Formula & Space group & Method & Remark & Top optical phonon [cm⁻¹] \\
\hline
HfPbNa2Se4 & P2/m & PET-OMat-S (machine-learned potential) & without LO-TO splitting & 182 \\